Task: estimate the HSE06 on r2SCAN geometries result for BAs (F-43m) with Sn on 6.25% of the B sites (2.3×10²¹ cm⁻³) (periodic array of neutral dopants, at the undoped r2SCAN lattice, no spin-orbit coupling) (remark: this method missed its lab check).
Answer: electron optical mass 0.395 m_0 and Drude plasma frequency 2.82 eV

Task: estimate the LAK on r2SCAN geometries result for InAlP₂:Si (P-4m2, 12.5% of Al sites, [Si] = 1.4×10²¹ cm⁻³) (ordered alloy phase, periodic dopants in the neutral charge state, undoped r2SCAN lattice vectors, spin-orbit effects omitted) (remark: the same calculation in HSE06 missed its lab check; the sampled k-points may miss some valleys).
Answer: electron optical mass 0.524 m_0 and Drude plasma frequency 1.89 eV

Task: estimate the r²SCAN result for diamond (Fd-3m) with As_C defects at a concentration of 5.5×10²¹ cm⁻³ (site fraction 3.12%) (neutral dopants in a periodic supercell, undoped r2SCAN lattice parameters, without SOC) (remark: the same calculation in HSE06 missed its lab check).
Answer: electron optical mass 0.492 m_0 and Drude plasma frequency 3.94 eV

Q: What does TASK on r2SCAN geometries give for Te-doped AlP (F-43m, 7.6×10²⁰ cm⁻³, 3.12% of P sites substituted) (neutral dopants in a periodic supercell, undoped r2SCAN lattice parameters, without SOC) (remark: the same calculation in HSE06 missed its lab check)?
A: The electron optical mass is 0.390 m_0 and the Drude plasma frequency is 1.64 eV.

Task: estimate the TASK on r2SCAN geometries result for BP (F-43m) with C on 3.12% of the B sites (1.3×10²¹ cm⁻³) (periodic array of neutral dopants, at the undoped r2SCAN lattice, no spin-orbit coupling) (remark: the same calculation in HSE06 missed its lab check; the mass is rough, as the band is strongly mixed).
Answer: electron optical mass 0.405 m_0 and Drude plasma frequency 2.14 eV

Task: estimate the LAK on r2SCAN geometries result for W-doped cubic SrTiO₃ (Pm-3m) with 12.5% of the Ti sites substituted (2.1×10²¹ cm⁻³) (neutral dopants in a periodic supercell, undoped r2SCAN lattice parameters, without SOC) (remark: the same calculation in HSE06 missed its lab check).
Answer: electron optical mass 0.870 m_0 and Drude plasma frequency 2.58 eV

Task: estimate the HSE06 on r2SCAN geometries result for Zn₂SnO₄ (P₄₁₂₂) with 6.25% of the Zn sites occupied by Ti (1.5×10²¹ cm⁻³) (neutral dopants periodically arranged on sites of symmetry 2 with 6-fold oxygen coordination, undoped lattice constants from r2SCAN, SOC omitted) (remark: this method missed its lab check).
Answer: electron optical mass 0.456 m_0 and Drude plasma frequency 2.16 eV

Task: estimate the r²SCAN result for Se-doped InSb (F-43m, 9.0×10²⁰ cm⁻³, 6.25% of Sb sites substituted) (ordered neutral dopants, r2SCAN+rVV10 lattice parameters of the pristine host, spin-orbit coupling neglected) (remark: the same calculation in HSE06 missed its lab check; the sampled k-points may miss some valleys).
Answer: electron optical mass 0.219 m_0 and Drude plasma frequency 2.38 eV

Q: What does LAK on r2SCAN geometries give for H_O-doped TiO₂ anatase (I41/amd) at 3.12% O-site occupancy (1.8×10^21 cm^-3) (neutral dopants in a periodic supercell, undoped r2SCAN lattice parameters, without SOC) (remark: the same calculation in HSE06 missed its lab check)?
A: The electron optical mass is 1.33 m_0 and the Drude plasma frequency is 1.38 eV.